revPBE predicts that Zn₅PbS₆ (P3m1) has a hole mass (harmonic mean over directions) of 0.566 m_e.
vdW-DF-cx predicts that Ta₂YLaO₈ (P2) (shear strain of +1.5% between the [010] and [100] directions) has a hole mass (harmonic mean over directions) of 2.304 m_e.
r²SCAN+D3(BJ) predicts that Al2CS (R3m) (-2.4% biaxial strain in the (0001) plane) (remark: doubtful) has a hole mass (harmonic mean over directions) of 0.521 m_e.
DFT (LDA) predicts that HgYCsSe₃ (Cmcm) (-1% isotropic strain within the (001) plane) has a hole mass (harmonic mean over directions) of 0.371 m_e, an energy relative to the unstrained cell of 1.307 meV/atom and a mean in-plane stress, positive in tension of -0.738 GPa.
SCAN predicts that NbTaY₃La₃O₁₄ (P1) (+1.6% isotropic strain within the (001) plane) has a hole mass (harmonic mean over directions) of 2.078 m_e.
rSCAN predicts that ordered Al₀.₂₅In₀.₅Ga₀.₂₅As (P-42m) (under uniaxial strain of -0.8% in the [001] direction) has a hole mass (harmonic mean over directions) of 0.121 m_e.
DFT-r2SCAN gives WTiO₅ (I4mm) (cell parameters taken from SnWO₅) (remark: doubtful) a hole mass (harmonic mean over directions) of 1.551 m_e.
GLLB-SC gives ordered Sc₀.₇₅Al₀.₂₅N (P-43m) (under uniaxial strain of -1.5% in the [110] direction) a hole mass (harmonic mean over directions) of 2.272 m_e.